Simulation summary

harmonic transition-state theory on rev-vdW-DF2 gives the reaction Ru(CH₂CHCHCH₂)* + O* → Ru* + CH₂CHCHCH₂O* on Ru(10-15) (remark: this method missed its lab check on barriers; an earlier saddle may be higher) a common logarithm of the rate constant of the forward reaction in s⁻¹ per site, at 200 °C and unit coverages of -12.7, a common logarithm of the rate constant of the forward reaction in s⁻¹ per site, at 300 °C and unit coverages of -8.2, a common logarithm of the rate constant of the forward reaction in s⁻¹ per site, at 400 °C and unit coverages of -5.1 and a log10 of the reverse rate constant in s⁻¹ at 300 °C, per site at unit coverages of 2.0. harmonic transition-state theory on RPBE//rev-vdW-DF2 gives the surface reaction BOC(CH₃)(CHC(CH₃)(O))(ads) → acac(ads) + B(ads) on Mo(321) (acac: acetylacetonate) a base-10 logarithm of the forward reaction rate constant in s⁻¹ at 200 °C of 8.1, a base-10 logarithm of the forward reaction rate constant in s⁻¹ at 300 °C of 9.0, a base-10 logarithm of the forward reaction rate constant in s⁻¹ at 400 °C of 9.6 and a log10 of the reverse rate constant in s⁻¹ at 300 °C, per site at unit coverages of 7.6. harmonic transition-state theory on optB88-vdW//rev-vdW-DF2 gives RhCl(CO)₂(ads) → Rh(CO)₂(ads) + Cl(ads) on Rh(111) at a B precoverage of 23.8 nm⁻² (1.01 nm² cell) (remark: the same calculation in rev-vdW-DF2 missed its lab check on clean surfaces' barriers; the surface itself rearranges; an adsorbed state may be short-lived; it may split as it lands; the layer has a lower arrangement that the search missed; the barrier may be too high, as the path starts above the reactants' lowest state; the saddle has no imaginary mode on a rigid slab; the layer rearranges into a lower form than its reference; may be too fast, as any rise to the separated fragments isn't counted) a base-10 logarithm of the forward reaction rate constant in s⁻¹ at 200 °C of 9.7, a base-10 logarithm of the forward reaction rate constant in s⁻¹ at 300 °C of 10.2 and a base-10 logarithm of the forward reaction rate constant in s⁻¹ at 400 °C of 10.5.